Computed values

| Compound | Space group | Method | Result |
|---|---|---|---|
| intermetallic BaSrCuZn | R3m | SevenNet-l3i5 (machine-learned potential) | C$_{44}$ 0.80 GPa; Poisson's ratio (Hill) 0.266; longitudinal wave velocity of the polycrystalline aggregate 1.938 km/s; S-wave velocity of the polycrystalline material 1.094 km/s; Debye characteristic temperature from elastic data 108.5 K |
| ZrVInC (zirconium vanadium indium carbide) | P$\bar{3}$m1 | PET-OMAD-S (machine-learned potential) | C$_{44}$ 79.15 GPa; Poisson's ratio (Hill) 0.245; longitudinal wave velocity of the polycrystalline aggregate 5.619 km/s; S-wave velocity of the polycrystalline material 3.264 km/s; Debye characteristic temperature from elastic data 433.3 K |
| YSc2AlN4 | R-3m | GGA-PBEsol | C$_{44}$ 135.3 GPa; Poisson's ratio (Hill) 0.233; longitudinal wave velocity of the polycrystalline aggregate 8.885 km/s; S-wave velocity of the polycrystalline material 5.246 km/s; Debye characteristic temperature from elastic data 773.1 K |
| In$_{5}$N$_{2}$P$_{2}$As | R3m | PET-OMat-S (machine-learned potential) | C$_{44}$ 25.47 GPa; Poisson's ratio (Hill) 0.310; Vickers hardness (empirical model) 4.474 GPa; longitudinal wave velocity of the polycrystalline aggregate 4.451 km/s; S-wave velocity of the polycrystalline material 2.337 km/s; Debye characteristic temperature from elastic data 275.2 K |
| intermetallic MgHfPtZn | F$\bar{4}$3m | HSE | C$_{44}$ 80.32 GPa; Poisson's ratio (Hill) 0.324; longitudinal wave velocity of the polycrystalline aggregate 4.190 km/s; S-wave velocity of the polycrystalline material 2.136 km/s; Debye characteristic temperature from elastic data 277.2 K |
| In4AlSb5 | R3m | GGA-PBEsol | C$_{44}$ 19.46 GPa; Poisson's ratio (Hill) 0.288; Vickers hardness (empirical model) 3.309 GPa; longitudinal wave velocity of the polycrystalline aggregate 3.684 km/s; S-wave velocity of the polycrystalline material 2.009 km/s; Debye characteristic temperature from elastic data 206.9 K |
| NaHgSb (sodium mercury antimonide) | P4/nmm | PET-OMat-S (machine-learned potential) | C$_{44}$ 6.24 GPa; Poisson's ratio (Hill) 0.371; longitudinal wave velocity of the polycrystalline aggregate 2.178 km/s; S-wave velocity of the polycrystalline material 0.985 km/s; Debye characteristic temperature from elastic data 108.0 K |
| intermetallic MgScPdCu | F$\bar{4}$3m | GGA-PBEsol | C$_{44}$ 51.03 GPa; ħω_p (directional average) 6.230 eV; ρ × λ (directional average) 8.238 10⁻¹⁶ Ω m²; Poisson's ratio (Hill) 0.334; longitudinal wave velocity of the polycrystalline aggregate 4.958 km/s; S-wave velocity of the polycrystalline material 2.473 km/s |
| Mg2SiGeP4 | I-4 | PET-OMat-S (machine-learned potential) | C$_{44}$ 47.38 GPa; Poisson's ratio (Hill) 0.289; longitudinal wave velocity of the polycrystalline aggregate 6.526 km/s; S-wave velocity of the polycrystalline material 3.553 km/s; Debye characteristic temperature from elastic data 421.8 K |
| BaCuGe$_{3}$ (barium copper germanide) | I4mm | MACE-MPA-0 (machine-learned potential) | C$_{44}$ 27.35 GPa; Poisson's ratio (Hill) 0.314; longitudinal wave velocity of the polycrystalline aggregate 3.717 km/s; S-wave velocity of the polycrystalline material 1.935 km/s; Debye characteristic temperature from elastic data 229.9 K |
| intermetallic ScZrTi$_{2}$Bi$_{2}$ | I4mm | MACE-MPA-0 (machine-learned potential) | C$_{44}$ 33.38 GPa; Poisson's ratio (Hill) 0.319; longitudinal wave velocity of the polycrystalline aggregate 4.074 km/s; S-wave velocity of the polycrystalline material 2.099 km/s; Debye characteristic temperature from elastic data 249.6 K |
| Ca$_{6}$ZrS$_{8}$ (calcium zirconium sulfide) | Fm$\bar{3}$m | GGA-PBEsol | C$_{44}$ 30.09 GPa; Poisson's ratio (Hill) 0.227; longitudinal wave velocity of the polycrystalline aggregate 6.076 km/s; S-wave velocity of the polycrystalline material 3.610 km/s; Debye characteristic temperature from elastic data 416.6 K |
| NaYIn$_{2}$Cl$_{6}$ (sodium yttrium indium chloride) | R3 | PET-MAD-S 1.6 (machine-learned potential) | C$_{44}$ 9.92 GPa; Poisson's ratio (Hill) 0.310; longitudinal wave velocity of the polycrystalline aggregate 2.971 km/s; S-wave velocity of the polycrystalline material 1.558 km/s; Debye characteristic temperature from elastic data 167.2 K |
| ordered InP$_{0.5}$As$_{0.375}$Sb$_{0.125}$ | P3m1 | GGA-PBEsol | C$_{44}$ 21.98 GPa; Poisson's ratio (Hill) 0.302; Vickers hardness (empirical model) 3.984 GPa; longitudinal wave velocity of the polycrystalline aggregate 4.217 km/s; S-wave velocity of the polycrystalline material 2.244 km/s; Debye characteristic temperature from elastic data 247.2 K |
| NaGaIn$_{2}$I$_{6}$ (sodium gallium indium iodide) | R$\bar{3}$ | PET-MAD-S 1.6 (machine-learned potential) | C$_{44}$ 3.85 GPa; Poisson's ratio (Hill) 0.391; longitudinal wave velocity of the polycrystalline aggregate 1.917 km/s; S-wave velocity of the polycrystalline material 0.810 km/s; Debye characteristic temperature from elastic data 80.33 K |
| ordered Mg$_{0.5}$Hg$_{0.5}$Se$_{0.75}$Te$_{0.25}$ | P3m1 | SevenNet-l3i5 (machine-learned potential) | C$_{44}$ 11.74 GPa; Poisson's ratio (Hill) 0.349; longitudinal wave velocity of the polycrystalline aggregate 3.211 km/s; S-wave velocity of the polycrystalline material 1.548 km/s; Debye characteristic temperature from elastic data 165.4 K |
| La2GaTe | R-3m | PET-MAD-S 1.6 (machine-learned potential) | C$_{44}$ 36.23 GPa; Poisson's ratio (Hill) 0.329; longitudinal wave velocity of the polycrystalline aggregate 3.606 km/s; S-wave velocity of the polycrystalline material 1.820 km/s; Debye characteristic temperature from elastic data 189.4 K |
| intermetallic CaMgLa$_{2}$ | Fm$\bar{3}$m | HSE | C$_{44}$ 31.94 GPa; Poisson's ratio (Hill) 0.242 |
| ordered Hg$_{0.5}$Zn$_{0.5}$S | I$\bar{4}$2d | Stillinger-Weber (force field) | C$_{44}$ 27.31 GPa; Poisson's ratio (Hill) 0.360; longitudinal wave velocity of the polycrystalline aggregate 4.148 km/s; S-wave velocity of the polycrystalline material 1.939 km/s; Debye characteristic temperature from elastic data 230.8 K |
| Ba2Ag2AsBi | P-6m2 | PET-MAD-S 1.6 (machine-learned potential) | C$_{44}$ 24.31 GPa; Poisson's ratio (Hill) 0.241; longitudinal wave velocity of the polycrystalline aggregate 3.296 km/s; S-wave velocity of the polycrystalline material 1.924 km/s; Debye characteristic temperature from elastic data 203.2 K |
| intermetallic WVRh$_{6}$ | P$\bar{6}$m2 | MACE-MPA-0 (machine-learned potential) | C$_{44}$ 105.8 GPa; Poisson's ratio (Hill) 0.301; longitudinal wave velocity of the polycrystalline aggregate 6.147 km/s; S-wave velocity of the polycrystalline material 3.283 km/s; Debye characteristic temperature from elastic data 451.5 K |
| LiCdSBr | P3m1 | PET-OMat-S (machine-learned potential) | C$_{44}$ 8.97 GPa; Poisson's ratio (Hill) 0.345; longitudinal wave velocity of the polycrystalline aggregate 3.589 km/s; S-wave velocity of the polycrystalline material 1.745 km/s; Debye characteristic temperature from elastic data 196.5 K |
| ScAlGe (scandium aluminum germanide) | P$\bar{6}$2m | PET-OMat-S (machine-learned potential) | C$_{44}$ 41.34 GPa; Poisson's ratio (Hill) 0.283; longitudinal wave velocity of the polycrystalline aggregate 5.624 km/s; S-wave velocity of the polycrystalline material 3.095 km/s; Debye characteristic temperature from elastic data 390.1 K |
| ordered Mg$_{0.75}$Hg$_{0.25}$Se$_{0.5}$Te$_{0.5}$ | P3m1 | PET-OMat-S (machine-learned potential) | C$_{44}$ 11.47 GPa; Poisson's ratio (Hill) 0.343; longitudinal wave velocity of the polycrystalline aggregate 3.485 km/s; S-wave velocity of the polycrystalline material 1.704 km/s; Debye characteristic temperature from elastic data 180.9 K |